DFT results

compound & space group & functional & E_form [eV/atom] \\
\hline
YNi & P63/mmc & RPA@r²SCAN & -0.31 \\